Calculated properties

When P substituting for Ni at the Σ5 (210)[001] symmetric tilt grain boundary in CsCl-type NiAl (substituting for Ni 0.5 Å from the boundary plane, one solute atom per 0.73 nm²) is calculated with r²SCAN (remark: not checked against measurements; the solute relaxes over 1 Å off that site), the solute binding energy relative to a substitutional site in bulk NiAl, negative if bound is -1.16 eV.